Simulation summary

With HSE06 hybrid DFT, we obtain for the (001) surface of K2MgH3F in Immm (13.3 Å film) a CBM depth below vacuum of 0.5 eV.